Relaxed structures from a DFT study of the reaction Si2H6* → SiH3SiH2* + H* on Si-terminated IrSi(011) (axes b < a < c) precovered with 4.4 PF3 per nm²

They can include metastable forms and reference structures, such as a clean host or a free molecule. Learned potentials proposed many of the starting structures, and made any amorphous part.

A slab (F21Ir48P7Si48), relaxed in rev-vdW-DF2 with the first 48 atoms held:
124
Lattice="13.176 0 0 -5.5698 11.9409 0 0 0 27.5" pbc="T T F"
Si 6.923 2.416 6
Si -0.296 2.818 6
Si 2.237 5.401 6
Si 8.194 5.803 6
Si -2.449 8.386 6
Si 3.507 8.788 6
Si 6.04 11.371 6
Si -1.179 11.774 6
Ir 0.398 0.6 6.788
Ir 4.62 2.107 6.788
Ir 8.888 3.585 6.788
Ir -0.066 5.092 6.788
Ir 4.201 6.571 6.788
Ir 8.423 8.078 6.788
Ir -0.485 9.556 6.788
Ir 3.737 11.063 6.788
Ir 6.696 0.194 7.05
Ir 10.963 1.672 7.05
Ir 2.009 3.179 7.05
Ir 6.277 4.657 7.05
Ir -2.677 6.164 7.05
Ir 1.59 7.643 7.05
Ir 5.812 9.15 7.05
Ir -3.096 10.628 7.05
Si 2.703 0.961 7.837
Si 8.66 1.364 7.837
Si 11.193 3.947 7.837
Si 3.973 4.349 7.837
Si 6.506 6.932 7.837
Si -0.713 7.334 7.837
Si 1.82 9.917 7.837
Si 7.777 10.319 7.837
Si 12.434 0.724 8.916
Si 5.215 1.126 8.916
Si 7.747 3.709 8.916
Si 0.528 4.111 8.916
Si 3.061 6.694 8.916
Si 9.018 7.096 8.916
Si -1.625 9.68 8.916
Si 4.331 10.082 8.916
Ir 10.131 0.415 9.704
Ir 1.222 1.894 9.704
Ir 5.444 3.401 9.704
Ir 9.712 4.879 9.704
Ir 0.758 6.386 9.704
Ir 5.025 7.864 9.704
Ir -3.929 9.371 9.704
Ir 0.339 10.849 9.704
Ir 7.536 1.495 9.904
Ir -1.384 2.979 9.904
Ir 2.847 4.481 9.897
Ir 7.104 5.972 9.894
Ir -1.832 7.475 9.907
Ir 2.423 8.956 9.903
Ir 6.649 10.463 9.909
Ir -2.272 11.936 9.898
Si 7.316 8.248 10.706
Si 3.547 2.24 10.763
Si 9.477 2.655 10.761
Si -1.116 5.219 10.757
Si 4.758 5.679 10.765
Si 0.099 8.649 10.771
Si 2.675 11.199 10.782
Si -4.593 11.633 10.783
Si 6.171 2.442 11.843
Si 8.571 5.078 11.827
Si 1.495 5.451 11.849
Si -3.17 8.454 11.829
Si -0.824 11.113 11.845
Si 0.064 2.127 11.862
Si 3.882 8.113 11.871
Si 5.263 11.429 11.881
Ir 6.865 0.26 12.52
Ir 10.948 1.863 12.54
Ir 2.188 3.245 12.503
Ir 6.258 4.838 12.467
Ir -2.494 6.217 12.476
Ir 1.576 7.851 12.515
Ir -3.091 10.829 12.525
Ir 5.958 9.235 12.563
Ir 8.013 7.272 12.745
Ir 4.212 1.303 13.203
Ir 8.33 2.886 13.191
Ir -0.475 4.281 13.184
Ir 3.651 5.858 13.168
Ir -1.079 8.796 13.235
Ir 3.302 10.267 13.197
Ir 7.455 11.805 13.19
Si 4.424 3.629 13.318
Si 10.355 4.058 13.344
Si -0.248 6.602 13.326
Si 8.248 9.542 13.32
Si 9.088 0.661 13.413
Si 1.867 1.062 13.378
Si 5.72 7.02 13.373
Si 0.933 10.018 13.37
P 7.704 3.406 15.236
P 4.533 0.793 15.321
P -0.363 3.821 15.341
P 3.221 5.762 15.337
P -1.849 8.525 15.297
P 3.403 9.82 15.357
P 7.035 11.689 15.357
F 8.097 4.846 15.744
F 6.218 3.406 15.79
F -2.178 7.067 15.821
F -3.183 9.194 15.824
F 5.978 0.563 15.922
F 0.538 2.69 15.975
F 2.717 4.418 16
F 4.301 8.695 16
F 6.54 10.34 16.017
F -1.723 11.472 15.971
F 11.611 0.724 16.09
F 11.47 3.47 16.11
F 2.217 6.741 16.056
F 2.062 9.485 16.134
F 0.066 5.002 16.294
F 4.459 5.976 16.296
F 3.842 11.011 16.296
F -4.893 11.899 16.303
F 4.027 1.843 16.382
F 8.348 2.587 16.422
F -0.899 8.94 16.48
